Formula; Space group; Case; Theory; IP [eV]
α′-P4Se3 (102); No. 62; -; r2SCAN+rVV10; 5.8
monoclinic Ba2O9Sr3 (101); No. 12; -; r2SCAN; 4.5
orthorhombic InNaTe (010); No. 63; -; r2SCAN; 3.0
rhombohedral C2NaO6Sc (0001); No. 148; -; r2SCAN; 5.5
tetragonal AcFSe (001); No. 129; -; r2SCAN; 6.3
triclinic ordered Hf0.25Zr0.75O2 (112); No. 2; -; r2SCAN; 6.8
rhombohedral Hf5N12Ta3 (40-41); No. 148; -; r2SCAN; 5.6
Ag2BiF5; Pnma; (001) surface; r2SCAN; 6.7
Fe(NO3)2; C2/c; (110) surface; r2SCAN+U+rVV10; 6.7
cubic Ca6OSn2 (110); No. 225; -; r2SCAN; 2.1
hexagonal B3C2KN2 (0001); No. 174; -; r2SCAN+rVV10; 2.5
hexagonal K2NbTaTe4 (11-20); No. 187; -; r2SCAN+rVV10; 3.6
alpha-Al2O3 (0001); -; -; r2SCAN; 6.6
cubic Cl4KTl3 (211); No. 229; -; r2SCAN+rVV10; 5.7
tetragonal Rb2Se14Zn13 (001); No. 115; -; r2SCAN+rVV10; 1.1
cubic PPtSb (100); No. 198; -; r2SCAN; 5.0